Simulation summary

Within r²SCAN+rVV10//rev-vdW-DF2, the reaction Mo(C6H6)2* + O* → Mo(C6H6)* + cyclo[CH(O)CHCHCHCHCH]* on Mo(321) (remark: this method puts whole depositions too far uphill) is found to have a ΔrE for separately adsorbed species of 0.36 eV.

Within r²SCAN+rVV10//rev-vdW-DF2, the reaction AlCpI* → Al(Cp)* + I* on Al-terminated θ-CuAl2(001) (remark: this method puts whole depositions too far uphill) is found to have a ΔrE for separately adsorbed species of -0.03 eV.

the reaction HCN* → CN* + H* on Si/Ti-terminated Ti5Si3(0001) was studied in optB88-vdW//rev-vdW-DF2 (remark: not checked against measurements; its magnetic state may differ from rev-vdW-DF2's; the program warned about an electronic state), where its ΔrE for separately adsorbed species equals -0.12 eV.

Within r²SCAN+rVV10//rev-vdW-DF2, the reaction CH3Cl* → CH3* + Cl* on Al/Rh-terminated RhAl(110) (remark: not checked against measurements) is found to have a ΔrE for separately adsorbed species of -1.33 eV.

The reaction Si-N + HBr → Si-Br + H-N of one molecule with one Si-N bond in hydrogenated amorphous silicon nitride (SiN:H) with 20% H (modelled as Si44N62H26) (mean over 2 typical bonds) was studied in r²SCAN on r²SCAN+rVV10 geometries (remark: the same calculation in r2SCAN+rVV10 missed its lab check on reaction energies; the glass is a bond-switching model; many such bonds gave no path; at some sites it includes a lasting rearrangement of the glass), where its ΔE_rxn (vs. free molecule + empty glass, negative = favourable) equals 0.32 eV.

Within optB88-vdW//rev-vdW-DF2, the surface dissociation step CH3NH* + * → CH3N* + H* on Co/Si-terminated CoSi(100) (remark: not checked against measurements) is found to have a ΔrE for separately adsorbed species of 0.46 eV.

Within r²SCAN+rVV10//rev-vdW-DF2, the reaction Ru(tmm)(CO)3* → Ru(CH2C(CH)CH2)(CO)3* + H* on Ru/Si-terminated CsCl-type RuSi(110) (tmm: trimethylenemethane) (remark: this method puts whole depositions too far uphill) is found to have a ΔrE for separately adsorbed species of -1.42 eV.

Within RPBE//rev-vdW-DF2, the reaction Ru(cyclo[C(C(CH3)2)CHCHC(CH3)CHCH])(chd)* → Ru(chd)* + cyclo[C(C(CH3)2)CHCHC(CH3)CHCH]* on Ru(10-11) (chd: 1,3-cyclohexadiene) (remark: this method puts whole depositions too far uphill) is found to have a ΔrE for separately adsorbed species of -1.36 eV.

NiCl* + H* → Ni* + HCl* on an Si-terminated NiSi2(111) slab was studied in rev-vdW-DF2 (remark: this method puts whole depositions too far uphill), where its ΔrE for separately adsorbed species equals 1.16 eV.

Within r²SCAN+rVV10//rev-vdW-DF2, the reaction MoO2Br* → MoO2* + Br* on Si-terminated hexagonal MoSi2(10-11) (remark: this method puts whole depositions too far uphill; the surface itself rearranges) is found to have a ΔrE for separately adsorbed species of -0.08 eV.

The reaction O-H* + MoCl5 → O-MoCl4* + HCl at a full inhibitor layer of (dimethylamino)trimethylsilane (bound by SiMe3(NMe2) + H* → SiC3H9* + C2H7N; 2.7 per nm²) on amorphous WO3, OH coverage 4.1 nm⁻² (native WOx model) (slab cell with a surface area of 1.46 nm²) was studied in r²SCAN+rVV10 (remark: not checked against measurements; a product has no bond to the surface, and might desorb; a surface atom is drawn up, over an unknown barrier; its electronic state is in doubt; may be too low, as electrons probably enter the slab's coarsely sampled conduction band; one patch of a glass that a learned potential made), where its energy of the adsorbed products relative to the separated reactants equals -0.24 eV.

the reaction IrF2* + H* → IrF* + HF* on Si-terminated IrSi(011) (axes b < a < c) was studied in rev-vdW-DF2 (remark: this method puts whole depositions too far uphill), where its ΔrE for separately adsorbed species equals -0.39 eV.

the reaction Al(CH3)2ClF* + TiF3* → Ti(CH3)F3* + Al(CH3)ClF* on the Al-terminated Al3Ti(110) surface was studied in rev-vdW-DF2 (remark: this method puts whole depositions too far uphill), where its ΔrE for separately adsorbed species equals -0.73 eV.

Within RPBE//r²SCAN+rVV10, the reaction Si3H8(g) + H* → SiH3* + Si2H6(g) (exchange with a surface group; the molecule's Si atom gives one of its own H atoms to the leaving group, and takes the surface's) at a surface Si atom on H-covered Si(001)-(2×1) whose reaction site has one P atom directly underneath (lateral cell area of 2.36 nm²) (remark: not checked against measurements; other bonds change too) is found to have an E_rxn (separated products vs. separated reactants) of 0.00 eV, an energy change from separated reactants to products still adsorbed on the surface of 0.25 eV and a product desorption energy of -0.25 eV.

Within r²SCAN+rVV10, the reaction Ru(dmbd)(CO)2* + H2 → Ru(dmbd)(CO)2(H2) (which leaves the surface) on β-Si3N4(0001) with 6.0 OH and 6.0 NH per nm², carrying the product of Ru(dmbd)(CO)3 → Ru(dmbd)(CO)2* + CO (slab cell with a surface area of 1.50 nm²) (remark: not checked against measurements; the slab has a lower form) is found to have an energy of the adsorbed products relative to the separated reactants of -0.23 eV, a reaction energy including product desorption, relative to the separated reactants of 0.39 eV and a by-product desorption energy of 0.61 eV.

Within optB88-vdW//rev-vdW-DF2, the reaction TiI4* + SiH3* → TiI3* + SiH3I* on Si-terminated TiSi(210) (axes b < c < a) (remark: this method puts whole depositions too far uphill) is found to have a ΔrE for separately adsorbed species of -0.08 eV.

Within r²SCAN+rVV10, the reaction O-H* + MoCl5 → O-MoCl4* + HCl at a full inhibitor layer of 3-hexyne (bound by hexyne + H* → C6H11*; 2.7 per nm²), less one molecule per cell, on amorphous MoO3 slab with a surface OH density of 4.1 per nm², modeling the native oxide on molybdenum (slab cell with a surface area of 1.46 nm²) (remark: not checked against measurements; one patch of a glass that a learned potential made) is found to have a reaction energy including product desorption, relative to the separated reactants of -0.12 eV.

Within optB88-vdW//rev-vdW-DF2, the Langmuir–Hinshelwood reaction PtF2* + H* → PtF* + HF* on the Si termination of PtSi(011) (axis convention b < a < c) (remark: this method puts whole depositions too far uphill) is found to have a ΔrE for separately adsorbed species of -0.28 eV.

the reaction Co(iPr-amd)* + O* → Co(CH3CH(CH2)NC(CH3)NCH(CH3)CH3)* + OH* on Co(0001) (iPr-amd: N,N'-diisopropylacetamidinate) was studied in RPBE//rev-vdW-DF2 (remark: this method puts whole depositions too far uphill), where its ΔrE for separately adsorbed species equals 0.40 eV.

Within rev-vdW-DF2//r²SCAN+rVV10, the reaction H* + H* → H2(g) (recombinative desorption) at two neighbouring top atoms (Ga-H and Ga-H) on H-covered GaN(0001), with one In atom in the nearest like top site that isn't bonded to the site (H on 3 of every 4 surface atoms, 1.05 nm² slab cell) (remark: not checked against measurements) is found to have an E_rxn to fully separated products of 2.22 eV.

Within optB88-vdW//rev-vdW-DF2, the surface dissociation step Ti(NH)F2* + * → TiNF2* + H* on N/Ti-terminated TiN(100) (remark: this method puts whole depositions too far uphill) is found to have a ΔrE for separately adsorbed species of 0.61 eV.

The etch step (*Ge)SiCl3 → *GeCl + SiCl2(g) (SiCl2 leaving; once the site has reacted with 2 HCl) on Cl-terminated Si0.5Ge0.5(100)-(2×1) with one Cl per dimer atom (Si site with initial bond lengths Si–Cl 2.03, 2.03, 2.04 Å and Si–Ge 2.43 Å, 2.03 and 2.43 Å bonds cleaved, 1.22 nm² cell) was studied in r²SCAN+rVV10 (remark: this method missed its lab check on desorption; includes the strain of a crowded layer; may include the relief of strain in an etched pit; one random arrangement of the alloy), where its reaction energy (products separated) equals 1.90 eV and its desorption energy of the gas-phase product equals 0.41 eV.

the loss of one H atom from adsorbed CH3N(C)CH2CNCH2 to the Ni(111) surface, leaving CH3N(C)CH2CNCH* and H* was studied in r²SCAN+rVV10//rev-vdW-DF2 (remark: not checked against measurements), where its ΔrE for separately adsorbed species equals -0.15 eV.

Within optB88-vdW//r²SCAN+rVV10, the reaction OH* + OctPO3H2 → C8H18O3P* + H2O (OctPO3H2 = octylphosphonic acid) on amorphous Al2O3 with 7.2 OH/nm² (slab cell with a surface area of 2.22 nm²) (remark: not checked against measurements; one patch of a glass that a learned potential made; the path is probably at a poor site; the slab has a lower form) is found to have a reaction energy from the separated reactants to the separated products, with the surface annealed of -1.48 eV.